1. 4H-carborundum, F_i–Be_Si complex, 4H polytype, charge 0, spin 1/2, on the hexagonal site of Si, about Cs symmetry, nucleus: C with 4 Si at 1.88 to 1.89 Å, 2.84 Å from the atom with the most spin: HSE06 ¹³C isotropic hyperfine parameter a_iso 22.9 MHz, dipolar ¹³C hyperfine coupling constant T (A∥ = a_iso + 2T) 5.94 MHz, integrated spin magnetization in the atom's Voronoi volume 0.055 electrons, l = 0 projected spin population in the atom's PAW sphere 0.004 electrons, p-orbital spin population in the atom's PAW sphere 0.031 electrons
2. diamond (carbon), Ni_C, charge 0, spin 1, about C3v symmetry, nucleus: C with 4 C at 1.54 to 1.56 Å, 2.94 Å from the atom with the most spin, mean of 3 alike: DD-PBE0 on HSE06 geometries ¹³C isotropic hyperfine parameter a_iso 4.00 MHz, dipolar ¹³C hyperfine coupling constant T (A∥ = a_iso + 2T) -0.50 MHz, integrated spin magnetization in the atom's Voronoi volume 0.011 electrons